Calculated properties

| crystal | system | method | remark | result |
|---|---|---|---|---|
| cubic Y2O3 | substitutional N impurity at the O site (N_O), in its lowest form at each charge | HSE | not checked against measurements | (0/-1) acceptor level above the valence band 2.44 eV; pressure derivative of the (0/-1) level position above the valence-band maximum 7 meV/GPa; ∂(E_CBM − ε(0/-1))/∂P 22 meV/GPa |
| baddeleyite-type HfO2 | substitutional Ti impurity at the Hf site (Ti_Hf), net spin 1 μB at charge +1 and 0 μB at charge 0 | HSE | the host itself traps this carrier about as well | (+1/0) donor level above the valence band 0.32 eV; (+1/0) donor level below the conduction band 5.40 eV |